First-principles data

Na2SrLaF8 in I-4m2
functional: r2SCAN meta-GGA
average Bader volume of Na: 8.5 Å³
average Bader volume of Sr: 16.1 Å³
average Bader volume of La: 17.8 Å³
average Bader volume of F: 16.0 Å³

V3Mo3B4 in Amm2
functional: r2SCAN meta-GGA
average Bader volume of V: 9.4 Å³
average Bader volume of Mo: 13.2 Å³
average Bader volume of B: 9.4 Å³

IrTeSe4 in C2/m
functional: r²SCAN+rVV10
average Bader volume of Ir: 17.7 Å³
average Bader volume of Te: 22.6 Å³
average Bader volume of Se: 24.4 Å³

V2FePt2 in C2/m
functional: r2SCAN meta-GGA
average Bader volume of V: 9.9 Å³
average Bader volume of Fe: 11.9 Å³
average Bader volume of Pt: 19.3 Å³

RuRh2Pt2 in Immm
functional: r2SCAN meta-GGA
average Bader volume of Ru: 13.4 Å³
average Bader volume of Rh: 13.5 Å³
average Bader volume of Pt: 15.5 Å³

ScPd3Ga in Cmcm
functional: r2SCAN meta-GGA
average Bader volume of Sc: 9.8 Å³
average Bader volume of Pd: 18.4 Å³
average Bader volume of Ga: 13.6 Å³

Ta2N in P-31m
functional: r2SCAN meta-GGA
average Bader volume of Ta: 15.1 Å³
average Bader volume of N: 9.6 Å³

Ti2Co3In in P-3m1
functional: r2SCAN meta-GGA
average Bader volume of Ti: 9.9 Å³
average Bader volume of Co: 15.3 Å³
average Bader volume of In: 16.4 Å³